DFT results

Calculations on the reaction BH3* → BH2* + H* on Ru(10-15) precovered with 1.8 acac per nm² (1.69 nm² cell, acac: acetylacetonate) with rev-vdW-DF2 (remark: the barrier may be too high, as the path starts above the reactants' lowest state) yield a length of the breaking B-H bond in the transition state of 1.90 angstrom, a rigid-slab imaginary frequency at the first-order saddle point, given as a positive number of 255 1/cm, a Bader charge on the adsorbate in the transition state (net) of -0.38 e and a ZPE correction to E_a,fwd of -0.10 eV.